Simulation summary

crystal & space group & system & method & remark & result \\
\hline
MgZnGeS4 & I-4 & +2.4% uniaxial strain along [110], other dimensions held & HSE06 & - & computed bandgap 3.38 eV \\
MgLa₂HfO₆ & C2/m & - & rVV10 & doubtful: it includes the strain energy of another functional's geometry & E_form -3.59 eV per atom \\
Nb₂MoAu₂ & I4/mmm & - & HSE06 & - & volume per atom 17.0 Å3/atom \\
Au2ZnSiS4 & Pmn21 & - & GGA-PBEsol & - & volume per atom 20.1 Å3/atom \\
Sn₂PbSi & P3m1 & - & LDA & - & N(E) within ~0.2 eV of E_F 0.203 states/eV per atom \\
Mg₂ZnS₂Se & Cmc2₁ & - & optB86b-vdW & - & E_form -1.26 eV per atom \\
CsISO₂ & Cm & - & r²SCAN & - & theoretical density 3.888 g cm⁻³; mean nearest-neighbor separation 2.178 Å; average distance between each O atom and its closest neighbour 1.816 Å; average distance between each S atom and its closest neighbour 2.287 Å \\
Ta8Cd & I4/mmm & - & r²SCAN & - & lowest zone-centre optic mode frequency (negative when imaginary) 75.58 cm-1 \\